Calculated properties

monoclinic Co1 Nb1 Ru5 Ta3 (space group Cm) was studied in HSE06 hybrid DFT (remark: doubtful: it includes the strain energy of another functional's geometry), where its formation energy referenced to the C2/m phases of Nb4Ru5Co and Ta4Ru5Co equals 1.899 meV atom⁻¹.